Computed values

clean InP(110) surface, neutral Be atom on In's site, in-plane supercell area 1.47 nm²; r²SCAN+rVV10; ⟨d(Be–host)⟩ for the bonds of Be in the top atomic layer: 2.15 angstrom; avg. Be-host bond length (Be in atomic layer 2): 2.22 angstrom; average Be–host bond length for Be in the third atomic layer: 2.25 angstrom; d̄_Be-host, fourth atomic layer: 2.25 angstrom; average Be–host bond length for Be in the sixth atomic layer: 2.25 angstrom